First-principles data

When H2CdSiO4 (#6) is calculated with MACE-MPA-0 (machine-learned potential), the volume is 9 Å³ per atom.

When MnFeAl2Sn2 (#115) is calculated with LDA, the theoretical band gap is 0.0 eV.

When KNaVO3 (#15) is calculated with PBE+U, the formation energy is -2.3 eV per atom.

We ran MACE-MPA-0 (machine-learned potential) on AlBiSc2O6 (#155) and found that its formation energy is -2.7 eV per atom.

We ran PBE+U on NiVF5 (C2/c) and found that its magnetic moment is 0.6 μB per atom.

We ran PBEsol on WFeCu2Sb2 (#99) and found that its lattice constant a is 3.613 Å, its lattice constant c is 7.293 Å, its density is 10.64 g/cm³, its mean distance to the nearest neighbour is 2.565 Å, its shortest distance from Cu to its first shell of neighbours is 2.496 Å and its longest distance from Cu to its first shell of neighbours is 2.611 Å.

We ran PBEsol on Ru5Pt (#59) (+1.5% (001) biaxial strain) and found that its density of states within about 0.4 eV of the Fermi level is 0.965 states/eV per atom, its energy relative to the unstrained cell is 12.21 meV/atom and its mean in-plane stress, positive in tension is 9.553 GPa.

When a sheet of ZrPbPBr (isotropic in-plane strain of +0.8%) is calculated with PBE, the work function is 4.2 eV.